Calculated properties

- Ru2Al3 (space group I4/mmm), Ti migration by the vacancy mechanism, on Ru's site, paired with a vacancy of Ru: RPBE on r²SCAN geometries (remark: not checked against measurements; a structure wasn't relaxed in its final electronic state) solute-vacancy binding energy (positive if they attract) 0.01 eV
- amorphous Ga2O3, Ga atom (bonded to 4 O; 3.56 Å from the defect) at an O vacancy (charge 0; the missing O was bonded to 4 Ga; nearest metals Ga at 2.0 Å, Ga at 2.1 Å, Ga at 2.3 Å, Ga at 2.3 Å and Ga at 3.1 Å): r2SCAN (remark: such values missed their lab check; a learned potential made the glass) quadrupole coupling C_Q of ⁷¹Ga 23.9 MHz, field-gradient asymmetry η 0.35
- WC (space group P-6m2), Os on C's site: r2SCAN Bader charge of Os -0.81 e, magnetic moment of Os 0 μB, relaxation volume 16.3 Å³, shortest Os-C distance 2.20 Å, shortest Os-W distance 2.32 Å
- reaction Ni(CH2CHCH2)(Cp)* → Ni(Cp)* + CH2CHCH2* on Ni-terminated δ-Ni2Si(100) (axes b < a < c) precovered with 1.9 CH2CHCH2 per nm², 1.05 nm² surface supercell: RPBE//rev-vdW-DF2 (remark: the layer rearranges into a higher form than its reference, and a lower one may exist; no saddle was found on the path) energy of the proposed path's top relative to the gas-phase reactant 0.90 eV
- amorphous In-Ga-Zn-O (In:Ga:Zn = 4:1:1), O atom (neighbours Ga at 1.84 Å (which has 5 O), In at 2.09 Å (5 O), In at 2.17 Å (6 O)), pristine structure from quench run 6, 1 eV line broadening, absolute energy scale set by the measured peak of ZnO: r²SCAN with a full core hole (remark: not checked against measurements; a learned potential made the glass) peak cross-section of the O K-edge absorption (1st of 2 peaks) 1.21 Mb, peak cross-section of the O K-edge absorption (2nd of 2 peaks) 0.75 Mb
- Si₀.₅Ge₀.₅(100)-(2×1):H (one H per dimer atom), etch step (*Ge)GeH3 → *GeH + GeH2(g) (GeH2 leaving; once the site has reacted with 2 H2), 1.22 nm² supercell: HSE06-D3(BJ)//r²SCAN+rVV10 with a CCSD(T) cluster correction (remark: r2SCAN+rVV10 missed its lab check on desorption; may include the relief of strain in an etched pit; one random arrangement of the alloy) reaction energy (to the separated products) 2.12 eV
- Si–Sb bond cleavage in Si(OH)₃–SbH₂ (cluster model of Sb-doped Si) by aqueous HF₂⁻, 3 extra explicit H2O, [etchant] = 1 M, associative pathway: LC-ωPBE-D3(BJ)/SMD//B3LYP-D4 (remark: this method missed its lab check) Gibbs energy barrier at 25 °C (largest rise from the reactants or any minimum reached first) 57.6 kJ/mol, log10 of the Eyring rate per bond in s⁻¹ (25 °C, 1 mol/L of etchant) 2.7
- interstitial N at the coincidence interface of tetragonal MoSi2(110) with O-terminated α-quartz SiO2(0001), optimal segregation site, A = 1.59 nm² per solute, coincidence lattice of 9:7 surface meshes, azimuthal rotation 19°, SiO₂ strained by 4.4% and 4%: r2SCAN (remark: an idealized interface, with no sites tried inside the SiO2; the partner has distorted) shortest N-Si distance from the solute 1.77 Å, shortest N-Mo distance from the solute 2.41 Å, Bader charge of the N solute -2.23 e, Voronoi volume of the N solute 12.7 Å³
- amorphous InGaZnO4 with 6.9 OH per nm², Cl atom (bonded to Ta, and to In of the surface) of intact adsorbed TaCl5, coverage 0.86 per nm²: r²SCAN ΔSCF on r²SCAN+rVV10 geometries (remark: not checked against measurements; one small patch, and a learned potential made the glass; the surface is metastable, as it has a lower form; at best metastable, as a reacted form is lower; a bond of the surface opens) core-level Cl 2p3/2 binding-energy shift (relative to Cl bonded to Ta in gaseous TaCl5, a mean over 5 such atoms) -2.27 eV, initial-state part of the Cl 2p3/2 shift (relative to Cl bonded to Ta in gaseous TaCl5, a mean over 5 such atoms) -1.27 eV, final-state (screening) part of the Cl 2p3/2 shift (relative to Cl bonded to Ta in gaseous TaCl5, a mean over 5 such atoms) -1.00 eV
- 3C-CSi (space group F-43m, No. 216), Ir atom occupying a Si lattice site, net spin moment: 0 μB for charge +1, 1 μB for charge 0: DD-r²SCAN (remark: such values missed their lab check) emission width at 0 K (hole capture at charge 0) 0.36 eV
- amorphous ternary oxide containing indium and zinc in a mole ratio of 1 to 5, Zn atom (bonded to 4 O; 3.70 Å from the defect) at an O vacancy (charge 0; the missing O was bonded to 2 In and 2 Zn; nearest metals In at 1.2 Å, Zn at 2.0 Å, In at 2.5 Å, Zn at 2.7 Å and Zn at 3.6 Å): r2SCAN (remark: not checked against measurements; a learned potential made the glass; with the core hole its sign may differ) initial-state Zn 1s binding-energy shift (relative to its element's mean in the defect-free film) 0.07 eV, initial-state Zn 1s binding-energy shift (relative to the same atom without the defect) -0.02 eV
- pristine rhodium (111) substrate, Si atom (in C3H9Si; bonded to 3 C, and to Rh of the surface) of the adsorbed product of the step SiMe3(NMe2) → SiMe3* + NMe2*, adsorption density 1.01 nm⁻²: PBEsol ΔSCF on r²SCAN+rVV10 geometries (remark: its lab check passed, but had no case like this; the product may have lower forms) core-level Si 2p3/2 binding energy (from the Fermi level, calibrated to one measured line) 99.10 eV
- aqueous cleavage of the Si-Si bond of SiH(OSiH3)2-SiH3 (a cluster model of silicon's native oxide) by water (helped by NH3), 3 extra explicit H2O, [etchant] = 1 M, associative pathway: ωB97M-V/SMD//B3LYP-D4 (remark: this method missed its lab check) Gibbs energy of the reactant complex relative to the separated reactants (25 °C) 33.7 kJ/mol, Gibbs energy of the first transition state relative to the separated reactants (Si-O forms and H transfer, 25 °C) 51.6 kJ/mol, Gibbs energy of the first intermediate relative to the separated reactants (adduct, 25 °C) 30.8 kJ/mol, Gibbs energy of the second transition state relative to the separated reactants (Si-Si breaks, 25 °C) 48.7 kJ/mol, Gibbs energy of the second intermediate relative to the separated reactants (with the bond broken and a new group on the center, 25 °C) 18.1 kJ/mol, Gibbs energy of the product complex relative to the separated reactants (25 °C) -101.7 kJ/mol
- cubic Y2O3 (space group Ia-3), Si on Y's site next to a vacancy of O, charge +2, spin 1/2, on the Y site with 6 O at a mean 2.28 Å, about C1 symmetry, nucleus: O with 1 Si at 1.68 Å and 3 Y at 2.46 to 2.76 Å, 2.46 Å from the atom with the most spin: HSE06 net p spin on the atom (in its PAW sphere) 0.009 electrons
- wurtzite AlN (space group P6₃mc, No. 186), complex of an O atom occupying a N lattice site and a Ti atom occupying an Al lattice site, charge 0, spin 1, about Cs symmetry, nucleus: Al with 4 N at 1.84 to 1.91 Å, 3.15 Å from the atom with the most spin, mean of 2 alike: r²SCAN on HSE06 geometries net spin on the atom (in its Voronoi cell) 0.006 electrons
- CaF2 (space group Fm-3m), La on Ca's site next to O on F's site, charge 0, C3v symmetry: HSE06 at r²SCAN's lattice bond length O-La (at the defect) 2.171 Å